r2SCAN meta-GGA predicts that a silicon dangling bond bonded to three N with P substituted for the silicon atom, near the interface of Si3N4 on the polar faces of Al0.25Ga0.75N (1.0 Å deep in a-Si3N4 on N-face Al0.25Ga0.75N (000-1), interface 2) (remark: one site in one model; not checked against measurements) has a passivation reaction energy (negative if exothermic) exchanging atoms with black P and Si (Fermi level at mid-gap of Al0.25Ga0.75N) of 1.94 eV.